B2GP-PLYP-D3(BJ)//ωB97X-D3(BJ) run on the gas-phase dissociative electron attachment e⁻ + SeCl(NHtBu) → SeCl⁻ + NHtBu (remark: not checked against measurements) finished: thermochemical threshold energy at 0 K = 0.19 eV